Computed values

CaCu₆Ga₄ [P-6m2, hexagonal] by r²SCAN -> electron occupation of the 3d subshell per copper atom 9.7, barycentre of the filled part of the Cu 3d band referenced to the Fermi energy -3.38 eV, electron occupation of the 4s subshell per gallium atom 1.4, barycentre of the filled part of the Ga 4s band referenced to the Fermi energy -6.63 eV, electron occupation of the 4p subshell per gallium atom 2.7, barycentre of the filled part of the Ga 4p band referenced to the Fermi energy -3.30 eV
K3Ta2BS11 [Cc] by r²SCAN+rVV10 -> energy above hull (E_hull) 7 meV/atom, cohesion energy 4.53 eV per atom, mass density 3.41 g/cm^3, formation energy E_f calculated with spin–orbit coupling (SOC) -1.023 eV per atom
La₄Bi₂SbN₂ [C2/m, monoclinic] by r²SCAN+rVV10 -> L* 71, a* -1, color parameter b* 6, C*_ab 6
Fe₂Al₁₃ [P-1, triclinic] by r²SCAN -> electric field gradient (EFG) V_zz at iron nuclei 3.15 ×10²¹ V/m², Fe quadrupolar asymmetry parameter η_Q 0.36
RbTlMgBr₆ [P312, trigonal] by HSE06 -> calculated E_gap 2.7 eV
TlScSeS [R3m] by r²SCAN+rVV10 -> electron occupation of the 3p subshell per sulfur atom 4.8, occupied S 3p band center relative to the valence band maximum -2.95 eV
Sr₃In₄Sn₄ [Immm, orthorhombic] by r²SCAN -> ρλ figure of merit along the worst transport axis 52.9 ×10⁻¹⁶ Ω m²
Sm4Si2O7S3 [I41/amd] by r²SCAN -> electron occupation of the 3p subshell per sulfur atom 4.8, occupied S 3p band center relative to the valence band maximum -1.55 eV
BaSr₈As₆ [R-3, rhombohedral] by r²SCAN+rVV10 -> cell volume per atom 33 Å³ per atom
Hf₂ZnGe₂ [C2/m, monoclinic] by r²SCAN -> average partial charge on hafnium by Bader partitioning 1.38 e, average partial charge on zinc by Bader partitioning -0.35 e, average partial charge on germanium by Bader partitioning -1.20 e
Sc3Ru2Pd [P4/mmm] by r²SCAN -> density of states at the Fermi energy 0.41 per eV per atom
Y₂Sc₂Ge₂C [I4/mmm, tetragonal] by r²SCAN -> L* 75, a* -2, color parameter b* 6, C*_ab 6